Relaxed structures from a DFT study of the reaction CH3OH* → CH2OH* + H* on Mo(321) precovered with 3.0 (CH3)3CN per nm²

They can include metastable forms and reference structures, such as a clean host or a free molecule. Learned potentials proposed many of the starting structures, and made any amorphous part.

A slab (C20H45Mo99N5), relaxed in rev-vdW-DF2 with the first 45 atoms held:
169
Lattice="13.6343 0 0 -5.9991 12.2436 0 0 0 27.5" pbc="T T F"
Mo 0 0 6
Mo 2.363 1.36 6
Mo 4.727 2.721 6
Mo 7.09 4.081 6
Mo 9.453 5.442 6
Mo -1.818 6.802 6
Mo 0.545 8.162 6
Mo 2.909 9.523 6
Mo 5.272 10.883 6
Mo 9.271 0.291 6.841
Mo 11.635 1.652 6.841
Mo 0.364 3.012 6.841
Mo 2.727 4.373 6.841
Mo 5.09 5.733 6.841
Mo 7.453 7.093 6.841
Mo -3.818 8.454 6.841
Mo -1.454 9.814 6.841
Mo 0.909 11.175 6.841
Mo 4.908 0.583 7.683
Mo 7.272 1.943 7.683
Mo 9.635 3.304 7.683
Mo -1.636 4.664 7.683
Mo 0.727 6.025 7.683
Mo 3.09 7.385 7.683
Mo 5.454 8.745 7.683
Mo 7.817 10.106 7.683
Mo -3.454 11.466 7.683
Mo 0.545 0.875 8.525
Mo 2.909 2.235 8.525
Mo 5.272 3.595 8.525
Mo 7.635 4.956 8.525
Mo 9.998 6.316 8.525
Mo -1.272 7.677 8.525
Mo 1.091 9.037 8.525
Mo 3.454 10.397 8.525
Mo 5.817 11.758 8.525
Mo 9.817 1.166 9.366
Mo 12.18 2.526 9.366
Mo 0.909 3.887 9.366
Mo 3.272 5.247 9.366
Mo 5.636 6.608 9.366
Mo 7.999 7.968 9.366
Mo -3.272 9.328 9.366
Mo -0.909 10.689 9.366
Mo 1.454 12.049 9.366
Mo 3.073 0.108 10.235
Mo 5.459 1.47 10.212
Mo 7.811 2.832 10.201
Mo 10.179 4.189 10.2
Mo -1.1 5.565 10.2
Mo 1.278 6.915 10.224
Mo 3.651 8.277 10.216
Mo 5.997 9.631 10.233
Mo -5.255 10.989 10.218
Mo 5.84 4.507 11.049
Mo -3.055 7.208 11.041
Mo 12.397 0.412 11.081
Mo 1.111 1.763 11.09
Mo 3.473 3.132 11.078
Mo 8.213 5.867 11.054
Mo -0.698 8.568 11.069
Mo 1.677 9.938 11.074
Mo 4.024 11.311 11.086
Mo 1.44 4.781 11.822
Mo 8.007 0.703 11.917
Mo 10.367 2.103 11.858
Mo -0.886 3.441 11.897
Mo 3.811 6.152 11.913
Mo 6.19 7.506 11.903
Mo 8.566 8.857 11.901
Mo -2.717 10.206 11.93
Mo -0.368 11.567 11.855
Mo 6.018 2.323 12.735
Mo 10.736 5.101 12.74
Mo 3.743 0.966 12.761
Mo 8.378 3.722 12.751
Mo -0.511 6.433 12.771
Mo 1.855 7.756 12.753
Mo 6.628 10.502 12.75
Mo 4.201 9.142 12.865
Mo -4.681 11.87 12.93
Mo 3.96 3.955 13.433
Mo 12.788 1.285 13.512
Mo 1.622 2.599 13.523
Mo 6.341 5.314 13.458
Mo 8.697 6.701 13.465
Mo -2.551 8.043 13.543
Mo -0.121 9.445 13.457
Mo 2.099 10.821 13.528
Mo 4.552 12.113 13.518
Mo 10.842 2.896 14.204
Mo -0.331 4.311 14.221
Mo 8.593 1.607 14.298
Mo 1.942 5.548 14.325
Mo 4.367 6.817 14.346
Mo 6.747 8.314 14.258
Mo -4.591 9.576 14.326
Mo -2.042 10.966 14.268
Mo 6.203 0.208 14.389
N 0.892 0.926 14.589
N 3.869 10.415 14.56
N -2.801 9.26 15.329
N 7.264 1.26 15.739
N 3.179 6.121 15.793
H 6.178 9.843 15.763
H -0.714 7.554 15.98
H 5.167 8.319 16.026
C 4.064 10.232 16.025
H 7.062 11.529 16.025
H 3.052 0.062 16.069
C 0.991 0.762 16.067
H 6.242 3.7 16.097
H 2.599 8.62 16.144
H 2.874 1.822 16.152
H -4.921 10.825 16.163
H -3.086 6.709 16.293
C 5.315 9.392 16.312
H 5.147 12.12 16.284
H -0.31 9.25 16.384
C 2.441 0.878 16.509
H 12.731 1.762 16.525
H 0.504 2.857 16.463
H 1.945 10.25 16.467
C -5.588 11.658 16.485
H 3.39 12.226 16.521
H 7.944 3.764 16.596
C 2.812 9.586 16.625
C -0.923 8.379 16.682
C -2.411 8.751 16.678
C 4.27 11.596 16.697
H 4.835 1.619 16.753
C 0.167 1.853 16.779
H 4.177 3.888 16.843
C 6.948 3.399 16.891
H 2.401 3.786 16.895
C 6.959 1.868 17.046
C -3.248 7.512 17.032
H 9.31 7.754 17.033
C 3.175 5.779 17.228
H 0.999 5.764 17.346
C 3.279 4.255 17.359
H 5.585 9.386 17.379
C 5.59 1.367 17.509
H 5.309 6.165 17.458
H -2.047 10.737 17.505
H 5.609 0.272 17.635
H 2.539 0.815 17.605
H 7.961 11.574 17.581
H -0.605 8.066 17.689
H 2.934 9.434 17.71
C -2.638 9.838 17.738
H 9.015 1.824 17.787
H 6.655 3.884 17.837
H 1.731 7.324 17.793
H -3.697 10.121 17.805
H 4.408 11.481 17.786
H 0.28 1.775 17.873
C 1.851 6.236 17.864
C 4.361 6.424 17.957
H -2.971 7.132 18.028
H 4.263 7.517 17.983
C 8.013 1.492 18.098
H 8.035 0.405 18.263
H 3.328 3.949 18.418
H 5.29 1.823 18.466
H -2.322 9.47 18.727
H 1.816 5.947 18.927
H 4.408 6.065 18.997
H 7.769 1.981 19.054
